Task: estimate the r²SCAN+rVV10 result for CsCl-type TbBi.
Answer: density 10.58 g/cm³, energy above competing phases 373 meV/atom and states at Fermi level 0.72 per eV per atom

Q: What does r²SCAN+U give for double perovskite Sr₂FeSbO₆ (P2₁/c, #14)?
A: The density is 5.97 g/cm³ and the energy above competing phases is -41 meV/atom.

Q: What does DFT-r2SCAN give for the indium vanadium oxide In₃VO₇ (Cmcm, #63)?
A: The density is 6.40 g/cm³, the energy above competing phases is 66 meV/atom and the cohesive energy is 4.91 eV/atom.

Q: What does r²SCANh give for the dysprosium silver selenide DyAgSe₂ (I4₁md, #109)?
A: The density is 7.23 g/cm³ and the energy above competing phases is 33 meV/atom.
Experimentally, it has a density of 7.29 g/cm³ (tetragonal, AgYbS2 type, X-ray).

Task: estimate the DFT-r2SCAN result for the scandium technetium germanide Sc₂TcGe₂ (P4/mbm, #127).
Answer: density 6.37 g/cm³, energy above competing phases -18 meV/atom, cohesive energy 5.18 eV/atom and states at Fermi level 0.45 per eV per atom

Task: estimate the DFT-r2SCAN result for PaV3O6 (R3).
Answer: density 6.91 g/cm³, energy above competing phases 43 meV/atom and cohesive energy 6.65 eV/atom

Q: What does revTPSS give for the yttrium iron silicide YFeSi (P4/nmm, #129)?
A: The density is 5.55 g/cm³ and the states at Fermi level is 0.84 per eV per atom.

Q: What does DFT-r2SCAN give for Zr₆AgIn intermetallic (I-4m2, #119)?
A: The density is 7.34 g/cm³, the cohesive energy is 5.06 eV/atom and the states at Fermi level is 0.776 per eV per atom.